{"formula": "(010) TiScLa2O6 surface", "sg": "P2_1/c", "case": "film 8.5 angstroms in thickness", "xc": "HSEsol", "theoretical E_gap [eV]": 1.96}
{"formula": "(110) NiTeO4 surface", "sg": "Imma", "case": "film 6.4 angstroms in thickness", "xc": "HISS", "remark": "not the ground state", "highest spin magnetic moment among all atomic sites [μB]": 1.067}
{"formula": "ordered ZrSe1.75S0.25", "sg": "R3m", "xc": "r²SCANh", "remark": "doubtful: it includes the strain energy of another functional's geometry", "energy of mixing ΔE_mix (reference states: ZrS2 and ZrSe2, both in space group Fd-3m) [meV atom⁻¹]": 0.713}
{"formula": "tetragonal PbTiO3", "sg": "P4mm", "experiment": "Young's modulus = 81 GPa (298 K), C11 = 235 GPa (single crystal, Brillouin scattering), C12 = 90 GPa (tetragonal), C13 = 70 GPa (tetragonal), C33 = 60 GPa (single crystal, Brillouin scattering)", "xc": "DFT (PBEsol)", "polycrystalline shear modulus in the Voigt-Reuss-Hill approximation [GPa]": 47.06, "E_VRH [GPa]": 118.4, "C11 [GPa]": 250.3, "C12 [GPa]": 104.7, "C13 [GPa]": 75.28, "C33 [GPa]": 51.85}
{"formula": "Ag2SrTe2", "sg": "I4/mmm", "xc": "DFT (PBEsol)", "remark": "doubtful: it relaxed to a cell whose proportions differ from the given one's by over 8%", "bulk elastic modulus [GPa]": 50}
{"formula": "(101) PtMg2 surface", "sg": "I4/mcm", "case": "film 14.7 angstroms in thickness", "xc": "PET-OMAD-S (machine-learned potential)", "specific surface energy [J m-2]": 1.14}
{"formula": "In4Se3S", "sg": "P-3m1", "xc": "B3PW91", "theoretical largest Eg near the Fermi energy [eV]": 1.538, "theoretical energy of the lowest unoccupied state relative to the highest occupied state [eV]": 1.538}
{"formula": "SrBaNaO6I", "sg": "F-43m", "xc": "MACE-MPA-0 (machine-learned potential)", "remark": "doubtful: the cell and its end members may not have kept one structure", "energy of mixing ΔE_mix (reference states: NaBa2O6I and NaSr2O6I, both in space group Fm-3m) [meV atom⁻¹]": 6.130}